{"formula": "a-HfO2 slab with 6.7 surface OH per nm²", "case": "reaction [C4H9S]* + Y(MeCp)3 → MeCp* + [C4H9S]Y(MeCp)2 (Y(MeCp)3 = tris(methylcyclopentadienyl)yttrium) at a full inhibitor layer of butanethiol (bound by BuSH + OH* → C4H9S* + H2O; 3.3 per nm²), less one molecule per cell,, 10 Pa gas pressure, 1.19 nm² cell", "xc": "transition-state theory on HSE06-D3(BJ)//r2SCAN+rVV10", "remark": "not checked against measurements; from a constrained structure, not a true saddle; one patch of a glass that a learned potential made; the constraint may raise the top; the products lie above the transition state; the separated products may be too high; with estimated vibrations", "lg(r_net / s⁻¹) per site, competing pathways excluded, T = 150 °C": -19.1, "lg(r_net / s⁻¹) per site, competing pathways excluded, T = 250 °C": -13.3, "lg(r_net / s⁻¹) per site, competing pathways excluded, T = 350 °C": -10.5}
{"formula": "β-Si3N4(0001) with 6.0 Si-H and 6.0 NH per nm²", "case": "reaction N-H* + Hf(NMe2)4 → N-Hf(NMe2)3* + HNMe2 (Hf(NMe2)4 = tetrakis(dimethylamido)hafnium), 1.50 nm² cell", "xc": "HSE06-D3(BJ)//r2SCAN+rVV10", "remark": "r2SCAN+rVV10 missed its lab check on barriers", "Ea from the adsorbed state [eV]": 0.92, "ΔETS (vs. separated reactants) [eV]": -0.07}
{"formula": "model native oxide of W: a-WO3, 4.1 OH nm⁻²", "case": "reaction [C4H9O3P]H* + MoO2Cl2 → [C4H9O3P]MoO2Cl* + HCl at a full inhibitor layer of butylphosphonic acid (bound by BuPO3H2 + OH* → PC4H10O3* + H2O; 1.4 per nm²), less one molecule per cell,, 10 Pa gas pressure, 1.46 nm² cell", "xc": "transition-state theory on r2SCAN+rVV10", "remark": "not checked against measurements; a lower path may exist; from a constrained structure, not a true saddle; one patch of a glass that a learned potential made; the products lie above the transition state; with estimated vibrations", "Arrhenius activation energy referenced to the adsorbed state at 400 °C [eV]": 0.58, "log10 of the pre-exponential factor for the reaction from the adsorbed state in s⁻¹ at 400 °C": 13.2, "log10 of the rate constant from the adsorbed state in s⁻¹ at 400 °C": 8.9, "log10 of the probability of reaction per gas-surface collision at 400 °C": -3.9}
{"formula": "amorphous SiO2 with 4.1 OH per nm²", "case": "reaction Ru(tmm)(CO)3 → Ru(tmm)(CO)2* + CO (Ru(tmm)(CO)3 = tricarbonyl(trimethylenemethane)ruthenium) at a full inhibitor layer of phenol (bound by phenol + OH* → C6H5O* + H2O; 4.1 per nm²), less one molecule per cell,, 1.45 nm² cell", "xc": "ωB97M-V//r2SCAN+rVV10", "remark": "not checked against measurements; a product has no bond to the surface, and might desorb; one patch of a glass that a learned potential made; the slab has a lower form", "ΔE_rxn (separated reactants → adsorbed products) [eV]": 1.10, "reaction energy including product desorption, relative to the separated reactants [eV]": 1.43}